* Ag1 Ca2 Pt3 (#166): revTPSS DOS near EF (about ±0.2 eV) 0.555 states/eV per atom
* La2ScSn2 (Immm): r²SCAN+D3(BJ)-ATM DOS near EF (about ±0.2 eV) 0.857 states/eV per atom
* Al1 As4 In3 (#65): SCAN+rVV10 DOS near EF (about ±0.2 eV) 0.497 states/eV per atom
* Co1 Hf6 Se2 (#189): LDA DOS near EF (about ±0.2 eV) 0.500 states/eV per atom